Al3PtTa2 in No. 166 by r2SCAN -> ΔE_f -0.7 eV atom⁻¹
Hg6SeSTe4 in C2 by LDA (remark: doubtful: it includes the strain energy of another functional's geometry) -> ΔE_f -0.1 eV atom⁻¹
AuNbTa in No. 129 by r2SCAN -> ΔE_f -0.1 eV atom⁻¹
YNi2P2 in P-3m1 by HSE06 (remark: doubtful: it includes the strain energy of another functional's geometry) -> ΔE_f -1.0 eV atom⁻¹
LaAgCdSb2 in P3m1 by PBEsol -> ΔE_f -0.5 eV atom⁻¹
Br2HfI4Na2 in No. 12 by HSE06 -> ΔE_f -1.4 eV atom⁻¹
Bi2SeS in R3m by GAM -> ΔE_f 0.0 eV atom⁻¹
GaHf2Ti in No. 123 by PBEsol -> ΔE_f -0.3 eV atom⁻¹
Ca3O5Si in No. 215 by PBEsol -> ΔE_f -3.0 eV atom⁻¹ [observed: Ca3O5Si (phase not stated): formation enthalpy -2881 kJ/mol (298 K)]
ordered W0.5Mo0.5SSe in No. 187 by RPA@r2SCAN -> ΔE_f -0.9 eV atom⁻¹
Mg2NSc6 in No. 225 by LDA -> ΔE_f -0.5 eV atom⁻¹
Ti2Rh4Ni2B in I4/mmm by HSE06 -> ΔE_f -0.8 eV atom⁻¹